DFT-PBEsol predicts that Zr4SiGe (P4/nbm) (1 + 1 superlattice) has a bulk modulus B0 of 132 GPa.
DFT-r2SCAN predicts that cubic Cu3FeSe4 (P-43m) has a bulk modulus B0 of 35 GPa.
PET-OMat-S (machine-learned potential) gives Ni2GaSiGe2 (P1) a bulk modulus B0 of 124 GPa.
PET-OMAD-S (machine-learned potential) predicts that triclinic Zr2Ta2Pt4SiGe3 (P1) (2 + 2 superlattice) has a bulk modulus B0 of 189 GPa.
PET-OMat-S (machine-learned potential) gives orthorhombic Sc3Ru2Co (Cmmm) a bulk modulus B0 of 126 GPa.
MACE-MPA-0 (machine-learned potential) predicts that trigonal Li2TaNbO4 (P-3m1) (2 + 2 superlattice) has a bulk modulus B0 of 178 GPa.
PET-OMAD-S (machine-learned potential) predicts that orthorhombic Nb5V5Pd2 (Pmmm) (1 + 1 superlattice) has a bulk modulus B0 of 169 GPa.
DFT-PBEsol gives hexagonal BaCo3Pb2 (P6/mmm) a bulk modulus B0 of 90 GPa.
MACE-MPA-0 (machine-learned potential) predicts that orthorhombic Co2ZrSiGe (Cmmm) (1 + 1 superlattice) has a bulk modulus B0 of 187 GPa.
PET-OMat-S (machine-learned potential) gives orthorhombic Ni2BC (Amm2) (3 + 3 superlattice) (remark: doubtful: the cell is unstable against strain in DFT) a bulk modulus B0 of 216 GPa.
DFT-r2SCAN predicts that orthorhombic ZrTiMn2Co2 (Imm2) (1 + 1 superlattice) (remark: doubtful: it relaxed to a cell whose proportions differ from the given one's by over 8%) has a bulk modulus B0 of 129 GPa.
MACE-MPA-0 (machine-learned potential) gives hexagonal Mn3Co (P-6m2) a bulk modulus B0 of 205 GPa.